DFT results

Crystal & Symmetry & Case & Theory & Remark & Result \\
\hline
oxygen vacancy in 4:2:3 amorphous In-Ga-Zn oxide (In:Ga:Zn cation ratio) & - & averaged over samples & HSE06 (relaxed in HSE06) + transition-state theory with r2SCAN prefactors & a learned potential made the glass; not checked against measurements & activation energy of diffusion for the defect in the +2 charge state, 100–400 °C 1.40 eV \\
a shorted capacitor of tetragonal (P4mm) BaTiO3 (001) between V(001) electrodes & - & 17 cation planes thick, ending in BaO, bcc V strained to fit the film, abrupt single-domain model, polarity named as it started & r2SCAN+rVV10 & not checked against measurements; the electrode is strained by up to 5.9%; the film lost most of its polarization as it relaxed; carriers spilled into the film in r2SCAN+rVV10, so barriers and fields reflect a pinned band edge, not the interface; rough, as the potential in the film isn't linear & electric flux density D at mid-thickness of the film 5.6 μC/cm² \\
am-In2O3 & - & O atom (bonded to 4 In; 3.07 Å from the defect) at an O vacancy holding one H (charge -1; as H on metal; the missing O was bonded to 3 In; nearest metals In at 1.4 Å, In at 1.9 Å, In at 2.3 Å, In at 3.1 Å and In at 3.8 Å) & LAK on r2SCAN geometries & such values missed their lab check; a learned potential made the glass; metals trap two of the electrons, and in HSE06 such forms are almost never as stable as charge +1 & ¹⁷O QCC (C_Q) 2.71 MHz \\
bare monoclinic HfO2(-111) & - & 1.31 nm² cell & HSE06-D3(BJ)//r2SCAN+rVV10 & - & highest occupied state of the slab relative to the vacuum level -7.54 eV; LUMO level of the slab relative to vacuum -1.87 eV \\
monoclinic indium gallium zinc oxide (InGaZnO4) & P2/m, No. 10 & gold dopant on a gallium site (AuGa), Ga and Zn ordered in rows, charge +1, spin 1/2, about Cs symmetry, nucleus: O with 2 Zn at 2.00 Å, 1 Ga at 2.10 Å and 1 Au at 2.24 Å, with the most spin & r2SCAN on HSE06 geometries & in a test radical the isotropic part was over 25% off the all-electron value & ¹⁷O hyperfine coupling (Axx + Ayy + Azz)/3 -84.7 MHz; ¹⁷O axial hyperfine parameter b with A∥ = a + 2b -74.8 MHz \\
Sb_2 on bare β-Mo2N-type tetragonal W2N(001) & - & lowest-energy structure found, unreacted with the surface & r2SCAN+rVV10 & this method missed its lab check; the slab's magnetism may be an artefact; the surface is metastable, as it has a lower form & energy gain per atom on clustering of isolated adatoms (positive if clustering is favorable) -1.15 eV; single-atom removal energy, referenced to an isolated adatom on the surface -2.30 eV; Eb/n relative to isolated gas-phase atoms (positive = bound) 3.96 eV \\
methylated amorphous SiO2 (a model of SiOCH), with 2.8 Si-CH3 and 1.4 OH per nm² & - & (tert-butyl)(dimethylamino)dimethylsilane adsorbed, 1.45 nm² cell & transition-state theory on HSE06-D3(BJ)//r2SCAN+rVV10 & not checked against measurements; one patch of a glass that a learned potential made; the slab may have a lower form & molecular desorption activation energy from the local Arrhenius slope at 250 °C 0.82 eV; log10[k_des,mol (s⁻¹)] at 150 °C 9.4; log10[k_des,mol (s⁻¹)] at 250 °C 11.2; log10[k_des,mol (s⁻¹)] at 350 °C 12.5 \\
amorphous gallium-zinc oxide (5:1 Ga:Zn) & - & O atom (bonded to 2 Ga; 3.14 Å from the defect) at an O vacancy holding one H (charge -1; as H on metal; the missing O was bonded to 3 Ga; nearest metals Ga at 1.5 Å, Ga at 1.7 Å, Ga at 1.9 Å, Ga at 3.3 Å and Ga at 3.5 Å) & r²SCAN & not checked against measurements; a learned potential made the glass; metals trap two of the electrons, and in HSE06 such forms are almost never as stable as charge +1; without the cell's charged background, about 0.2 eV higher per unit of positive charge; with the core hole its sign may differ & initial-state O 1s core-level shift (CLS) from the mean O binding energy in the defect-free film -0.84 eV; O 1s binding energy shift in the initial-state approximation, relative to the same atom without the defect 0.07 eV \\
reactant complex of the gas-phase ligand exchange Al(CH3CH(CH3)O)(CH3)2 + SiH3N(CH3)2 → Al(N(CH3)2)(CH3)2 + SiH3OCH(CH3)2 & - & S = 0 & PW6B95-D3(BJ)//ωB97X-D3(BJ) & not checked against measurements & H − H(separated reactants) at 298 K -106.7 kJ mol⁻¹ \\
gaseous GeMe(OH)3 & - & name: trihydroxy(methyl)germane & binary-encounter-Bethe (BEB) theory on Hartree-Fock orbitals with an ωB97M-V threshold & not checked against measurements & maximum total electron ionization cross section σ_max 10.6 Å²; electron impact energy at maximum σ_ion 88 eV \\
Si-Si cleavage reaction between F⁻(aq) and the SiHF2-SiH3 cluster model of silicon & - & plus 3 explicit H2O, etchant conc. 1 M, proceeding associatively on a path other than the lowest found & DLPNO-CCSD(T)/CBS//B3LYP-D4 plus ωB97M-V/SMD solvation & this method missed its lab check & Δ‡G at 25 °C (greatest increase from the reactants or any preceding local minimum) 84.8 kJ mol⁻¹ \\
CH3OH/Mo(111) & - & - & detailed balance with unit sticking on r2SCAN+rVV10//rev-vdW-DF2 & the same calculation in rev-vdW-DF2 missed its lab check on binding energies & log10 of the desorption rate constant in s⁻¹ at 200 °C 5.5; log10 of the desorption rate constant in s⁻¹ at 300 °C 7.3; log10 of the desorption rate constant in s⁻¹ at 400 °C 8.5 \\